First-principles data

## Ba4SrCdN2Bi2 (space group Cmmm, no. 65)
DFT-r2SCAN results
mean atomic volume: 30.9 Å³/atom

## WC-type ZrTe, +1.5% strain applied along the [1-100] axis
DFT-HSE06 results
remark: doubtful: the average over energy may be far from the value at the Fermi level itself, and can even change the other way
DOS near EF (about ±0.2 eV): 0.105 states/eV per atom

## AgCNSe (space group Pnnm)
DFT-r2SCAN results
ΔHf: 0.27 eV atom⁻¹

## V2Cu3Ni3 (space group Pmmm, no. 47), +3.6% strain applied along the [010] axis
DFT-r2SCAN results
DOS near EF (about ±0.2 eV): 0.778 states/eV per atom
degree of spin polarisation around EF: 82.10 %
maximum spin magnetic moment on a single atom: 1.695 μB

## Ta3Pt2Ni (space group P2_1/m, no. 11), at the lattice parameters of Zr3Pt2Ni
DFT-PBEsol results
mean NN distance: 2.650 angstrom
mean distance between the Ta site and its first-shell neighbors: 2.974 angstrom

## Te2SeSO8 (space group Cm, no. 8)
DFT-PBEsol results
remark: doubtful
hole eff. mass (directional harmonic avg.): 2.692 m0

## Fe4AlSi3 (space group P4/mmm, no. 123)
DFT-PBEsol results
mean atomic volume: 10.4 Å³/atom

## Co4PdNi (space group P-6m2, no. 187)
MS-B86bl results
DOS near EF (about ±0.2 eV): 0.639 states/eV per atom
degree of spin polarisation around EF: -52.34 %
maximum spin magnetic moment on a single atom: 1.894 μB

## AlB4N5 (space group I-4)
PET-MAD-S 1.6 (machine-learned potential) results
bulk modulus B: 361 GPa

## TaV3Cu4 (space group Pmm2)
PET-OMat-S (machine-learned potential) results
mean atomic volume: 13.4 Å³/atom

## Nb3Ag (space group Pm-3n, no. 223)
DFT-HSE06 results
lowest optical phonon frequency at Γ (imaginary shown as negative): 78.98 1/cm

## AgGa2PSe2 (space group I-4m2)
vdW-DF-cx results
remark: doubtful: the gap is so narrow that the bands may be inverted
hole eff. mass (directional harmonic avg.): 0.119 m0

## TiIrCo4 (space group F-43m), -1.2% uniaxial strain along [001]
DFT-PBEsol results
mean atomic volume: 11.7 Å³/atom

## Pb3S2Te (space group Immm, no. 71)
r²SCAN-L results
ΔHf: -0.60 eV atom⁻¹

## RbMnS2 (space group I-4m2)
PET-OMat-S (machine-learned potential) results
remark: not the ground state
GH: 14.91 GPa
Young's modulus (Voigt–Reuss–Hill average): 38.33 GPa
c11: 54.73 GPa
c12: 7.71 GPa
c13: 24.36 GPa
c33: 46.86 GPa

## Pt3GeS4 (space group Pmm2, no. 25), at the lattice parameters of Ni3GeS4
DFT-r2SCAN results
mean NN distance: 2.197 angstrom
average Pt-site bond length (4 nearest neighbors): 2.279 angstrom